First-principles data

Compound	Space group	System	Functional	Remark	ΔE$_{sub}$ [eV]
SnSi4CGe4	I-4m2	B substituting for C, 1 in 5	r2SCAN meta-GGA	-	-1.3
Ti$_{4}$AlSiC$_{2}$	P$\bar{6}$m2	Hf$_{\mathrm{Ti}}$ defect (site 1 of 2), substituted fraction x = 1/16	DFT (PBEsol)	-	0.3
SiN$_{2}$	Pa$\bar{3}$	Cd$_{\mathrm{Si}}$ defect, substituted fraction x = 1/16	HSE06 hybrid DFT	doubtful	9.2
TaNi	P63/mmc	Pd substituting for Ni, 1 in 18	HSE06 hybrid DFT	-	-0.1